First-principles data

BEEF-vdW run on MgSnTe₂ in P3m1, trigonal finished: stiffness matrix element C13 = 18.37 GPa, stiffness matrix element C33 = 41.90 GPa, stiffness matrix element C44 = 11.35 GPa, Poisson's ratio (Voigt–Reuss–Hill average) = 0.306, longitudinal sound velocity v_l (polycrystalline) = 3.136 km/s, polycrystalline transverse sound velocity = 1.657 km/s
HSE06 hybrid DFT run on CdZrNi2 in P4/mmm finished: stiffness matrix element C13 = 75.05 GPa, stiffness matrix element C33 = 152.8 GPa, stiffness matrix element C44 = 41.31 GPa, Poisson's ratio (Voigt–Reuss–Hill average) = 0.334, longitudinal sound velocity v_l (polycrystalline) = 4.428 km/s, polycrystalline transverse sound velocity = 2.211 km/s
DFT (PBEsol) run on LaZnIn2 in P4/mmm finished: stiffness matrix element C13 = 40.20 GPa, stiffness matrix element C33 = 105.9 GPa, stiffness matrix element C44 = 44.36 GPa, polarization-averaged intraband plasma energy = 4.482 eV, bare in-plane plasma frequency ω_p,ab = 4.595 eV, ω_p ∥ c = 4.248 eV
r2SCAN meta-GGA run on Fe₃Co₄Ge₂ in P3̄m1, trigonal finished: stiffness matrix element C13 = 95.09 GPa, stiffness matrix element C33 = 375.8 GPa, stiffness matrix element C44 = 80.42 GPa, highest spin magnetic moment among all atomic sites = 3.077 μ_B, Poisson's ratio (Voigt–Reuss–Hill average) = 0.284, longitudinal sound velocity v_l (polycrystalline) = 6.021 km/s
rVV10 run on ordered GaTe₀.₅S₀.₅ in P6₃mc, hexagonal finished: stiffness matrix element C13 = 12.59 GPa, stiffness matrix element C33 = 39.79 GPa, stiffness matrix element C44 = 7.37 GPa, Poisson's ratio (Voigt–Reuss–Hill average) = 0.281
rVV10 run on Na2ScO6Br in R-3 finished: stiffness matrix element C13 = 66.63 GPa, stiffness matrix element C33 = 192.8 GPa, stiffness matrix element C44 = 63.57 GPa, Poisson's ratio (Voigt–Reuss–Hill average) = 0.254, longitudinal sound velocity v_l (polycrystalline) = 7.242 km/s, polycrystalline transverse sound velocity = 4.157 km/s
DFT (PBEsol) run on WMo2Ni in I4/mmm finished: stiffness matrix element C13 = 260.2 GPa, stiffness matrix element C33 = 306.2 GPa, stiffness matrix element C44 = 109.1 GPa, Poisson's ratio (Voigt–Reuss–Hill average) = 0.400, longitudinal sound velocity v_l (polycrystalline) = 5.214 km/s, polycrystalline transverse sound velocity = 2.133 km/s
DFT (PBEsol) run on Ca₂IrH₅ in I4mm, tetragonal finished: stiffness matrix element C13 = 27.32 GPa, stiffness matrix element C33 = 113.0 GPa, stiffness matrix element C44 = 36.41 GPa, Poisson's ratio (Voigt–Reuss–Hill average) = 0.214, longitudinal sound velocity v_l (polycrystalline) = 4.605 km/s, polycrystalline transverse sound velocity = 2.778 km/s
DFT (PBEsol) run on Y3O4I in P4/mmm finished: stiffness matrix element C13 = 22.07 GPa, stiffness matrix element C33 = 81.41 GPa, stiffness matrix element C44 = 6.47 GPa, Poisson's ratio (Voigt–Reuss–Hill average) = 0.317
HISS run on MgHg2ZnS4 in R3m finished: stiffness matrix element C13 = 46.54 GPa, stiffness matrix element C33 = 115.7 GPa, stiffness matrix element C44 = 19.37 GPa, Poisson's ratio (Voigt–Reuss–Hill average) = 0.352, longitudinal sound velocity v_l (polycrystalline) = 4.178 km/s, polycrystalline transverse sound velocity = 1.999 km/s
DFT (PBEsol) run on Sr₄MgS₅ in I4/mmm, tetragonal finished: stiffness matrix element C13 = 21.44 GPa, stiffness matrix element C33 = 125.0 GPa, stiffness matrix element C44 = 27.26 GPa, Poisson's ratio (Voigt–Reuss–Hill average) = 0.236, longitudinal sound velocity v_l (polycrystalline) = 5.360 km/s, polycrystalline transverse sound velocity = 3.150 km/s
DFT (PBEsol) run on InGa₄AlP₆ in P3m1, trigonal finished: stiffness matrix element C13 = 41.32 GPa, stiffness matrix element C33 = 166.1 GPa, stiffness matrix element C44 = 41.00 GPa, Poisson's ratio (Voigt–Reuss–Hill average) = 0.258, Vickers hardness (empirical model) = 7.062 GPa, longitudinal sound velocity v_l (polycrystalline) = 5.993 km/s